Simulation summary

| formula | space group | theory | remark | result | lab value |
|---|---|---|---|---|---|
| β-SnSe | Cmcm | r²SCAN | - | mh* along the heaviest direction 0.50 m₀; energy separation to the next band at the valence band maximum 1.10 eV; smallest vertical gap to the next band up among states near the conduction band edge 2.23 eV; minimum splitting between the top two valence bands near the VBM 0.96 eV; r2SCAN mean in-plane electron effective mass me* 1.19 m₀ | SnSe (orthorhombic, distorted NaCl, Pnma): hole mass = 0.15 m_e |
| strontium copper oxide (SrCu2O2) | I4_1/amd, No. 141 | r²SCAN | - | mh* along the heaviest direction 5.21 m₀; energy separation to the next band at the valence band maximum 0.00 eV; smallest vertical gap to the next band up among states near the conduction band edge 0.00 eV; minimum splitting between the top two valence bands near the VBM 0.00 eV | - |
| Li5CdO3 | P2/c | a calculation of effective masses (r²SCAN on HSE06's structure, without spin-orbit coupling) | - | mh* along the heaviest direction 31.87 m₀; energy separation to the next band at the valence band maximum 1.35 eV; smallest vertical gap to the next band up among states near the conduction band edge 0.21 eV; minimum splitting between the top two valence bands near the VBM 1.24 eV; abs(Ec↑ − Ec↓) 0.00 eV; magnitude of the exchange splitting of the valence band edge 0.00 eV | - |
| MgIn2Si2O8 | P2_1/c, No. 14 | r²SCAN | or more | mh* along the heaviest direction 50 m₀ | - |
| Tl3SbS4 | P-1, No. 2 | r²SCAN+rVV10 | - | mh* along the heaviest direction 3.80 m₀; energy separation to the next band at the valence band maximum 0.40 eV; smallest vertical gap to the next band up among states near the conduction band edge 0.20 eV; minimum splitting between the top two valence bands near the VBM 0.12 eV; heaviest directional mass among electrons and holes 3.80 m₀ | - |
| lithium lanthanum iron oxide (LiLa2FeO6) | R-3, No. 148 | r²SCAN | - | mh* along the heaviest direction 4.95 m₀; energy separation to the next band at the valence band maximum 0.12 eV; smallest vertical gap to the next band up among states near the conduction band edge 0.17 eV; minimum splitting between the top two valence bands near the VBM 0.02 eV | - |
| AgHg2AsO4 | Pbam, No. 55 | r²SCAN | - | mh* along the heaviest direction 1.78 m₀; energy separation to the next band at the valence band maximum 0.78 eV; smallest vertical gap to the next band up among states near the conduction band edge 1.73 eV; minimum splitting between the top two valence bands near the VBM 0.40 eV; abs(Ec↑ − Ec↓) 0.00 eV; magnitude of the exchange splitting of the valence band edge 0.00 eV | - |
| chalcopyrite AgAlSe2 | I-42d | r²SCAN+rVV10 | - | mh* along the heaviest direction 1.37 m₀; energy separation to the next band at the valence band maximum 0.28 eV; smallest vertical gap to the next band up among states near the conduction band edge 0.94 eV; minimum splitting between the top two valence bands near the VBM 0.20 eV; abs(Ec↑ − Ec↓) 0.00 eV; magnitude of the exchange splitting of the valence band edge 0.00 eV | - |
| strontium calcium lead oxide (Sr2CaPbO4) | Fmm2, No. 42 | r²SCAN | - | mh* along the heaviest direction 5.506 m₀; energy separation to the next band at the valence band maximum 2.10 eV | - |
| tin(IV) sulfide | C2/m, No. 12 | a calculation of effective masses (r²SCAN on HSE06+D3's structure, without spin-orbit coupling) | or more | mh* along the heaviest direction 50 m₀ | - |
| YSBr | Pmmn, No. 59 | r²SCAN | - | mh* along the heaviest direction 15.11 m₀; energy separation to the next band at the valence band maximum 0.07 eV; smallest vertical gap to the next band up among states near the conduction band edge 0.07 eV; minimum splitting between the top two valence bands near the VBM 0.00 eV; r2SCAN electron effective mass along the lightest in-plane direction 0.62 m₀; r2SCAN electron m* along the heaviest in-plane direction divided by that along the lightest in-plane direction 2.8 | - |
| potassium tin oxide (K2Sn2O3) | I2_13, No. 199 | r²SCAN+rVV10 | - | mh* along the heaviest direction 0.25 m₀; energy separation to the next band at the valence band maximum 2.31 eV; smallest vertical gap to the next band up among states near the conduction band edge 0.00 eV; minimum splitting between the top two valence bands near the VBM 2.16 eV; abs(Ec↑ − Ec↓) 0.00 eV; magnitude of the exchange splitting of the valence band edge 0.00 eV | - |
| SnO | C2/c | r²SCAN | - | mh* along the heaviest direction 1.73 m₀; energy separation to the next band at the valence band maximum 1.33 eV; smallest vertical gap to the next band up among states near the conduction band edge 0.29 eV; minimum splitting between the top two valence bands near the VBM 1.14 eV; r2SCAN electron effective mass along the lightest in-plane direction 0.20 m₀; r2SCAN electron m* along the heaviest in-plane direction divided by that along the lightest in-plane direction 3.7 | - |
| Zn2GaSbO6 | R3, No. 146 | r²SCAN | - | mh* along the heaviest direction 5.44 m₀; energy separation to the next band at the valence band maximum 0.01 eV; smallest vertical gap to the next band up among states near the conduction band edge 4.31 eV; minimum splitting between the top two valence bands near the VBM 0.00 eV; abs(Ec↑ − Ec↓) 0.00 eV; magnitude of the exchange splitting of the valence band edge 0.00 eV | - |
| MnGe3Te4 | Pm, No. 6 | r²SCAN+rVV10 | - | mh* along the heaviest direction 0.36 m₀; energy separation to the next band at the valence band maximum 0.33 eV; smallest vertical gap to the next band up among states near the conduction band edge 0.04 eV; minimum splitting between the top two valence bands near the VBM 0.22 eV | - |
| LiZn2GaO4 | Pc | r²SCAN | - | mh* along the heaviest direction 3.22 m₀; energy separation to the next band at the valence band maximum 0.01 eV; smallest vertical gap to the next band up among states near the conduction band edge 3.78 eV; minimum splitting between the top two valence bands near the VBM 0.00 eV | - |
| gamma-lithium metaborate | - | r²SCAN | - | mh* along the heaviest direction 1.99 m₀; energy separation to the next band at the valence band maximum 0.28 eV; smallest vertical gap to the next band up among states near the conduction band edge 0.94 eV; minimum splitting between the top two valence bands near the VBM 0.19 eV; abs(Ec↑ − Ec↓) 0.00 eV; magnitude of the exchange splitting of the valence band edge 0.00 eV | - |
| PdZr2Se2S2 | Pm, No. 6 | r²SCAN | - | mh* along the heaviest direction 3.45 m₀; hole density-of-states effective mass 1.19 m₀; energy separation to the next band at the valence band maximum 0.05 eV; minimum splitting between the top two valence bands near the VBM 0.04 eV | - |
| Sr2NI | R-3m | r²SCAN+rVV10 | or more | mh* along the heaviest direction 50 m₀ | - |
| Sr2LaH7 | Immm | r²SCAN+rVV10 | - | mh* along the heaviest direction 0.56 m₀; energy separation to the next band at the valence band maximum 1.54 eV; smallest vertical gap to the next band up among states near the conduction band edge 1.58 eV; minimum splitting between the top two valence bands near the VBM 1.10 eV | - |
| antimony telluroiodide | C2/m, No. 12 | r²SCAN+rVV10 | - | mh* along the heaviest direction 1.17 m₀; energy separation to the next band at the valence band maximum 0.52 eV; smallest vertical gap to the next band up among states near the conduction band edge 0.77 eV; minimum splitting between the top two valence bands near the VBM 0.21 eV; heaviest directional mass among electrons and holes 1.25 m₀; greater of the density-of-states masses mde and mdh 1.19 m₀ | - |
| α-sodium antimony disulfide | - | r²SCAN | - | mh* along the heaviest direction 0.913 m₀; energy separation to the next band at the valence band maximum 0.83 eV; heaviest directional mass among electrons and holes 6.50 m₀ | - |
| ordered MnSe0.5S0.5 | P4/nmm, No. 129 | r²SCAN | - | mh* along the heaviest direction 2.12 m₀; energy separation to the next band at the valence band maximum 0.13 eV; smallest vertical gap to the next band up among states near the conduction band edge 0.00 eV; minimum splitting between the top two valence bands near the VBM 0.07 eV | - |
| ZrCuSiAs-type LaMnAsO | P4/nmm | r²SCAN | - | mh* along the heaviest direction 13.1 m₀; energy separation to the next band at the valence band maximum 0.00 eV; smallest vertical gap to the next band up among states near the conduction band edge 0.00 eV; minimum splitting between the top two valence bands near the VBM 0.00 eV | - |